[r2SCAN+rVV10] a single Rh adatom on one layer of pseudomorphic Rh on Cu(111) (remark: this method missed its lab check on metal adatoms; the slab's magnetism may be an artefact; the added element's arrangement is assumed): ΔE_ads from the free atom (negative = exothermic) = -3.972 eV
[RPBE] a single Ru adatom on one layer of pseudomorphic Rh on Ru(0001) (remark: the same calculation in r2SCAN+rVV10 missed its lab check on metal adatoms; the added element's arrangement is assumed): ΔE_ads from the free atom (negative = exothermic) = -3.904 eV
[PBEsol] single Ru adatom on 1 ML pseudomorphic Pt/W(110) (remark: the same calculation in r2SCAN+rVV10 missed its lab check on metal adatoms; the added element's arrangement is assumed): ΔE_ads from the free atom (negative = exothermic) = -4.849 eV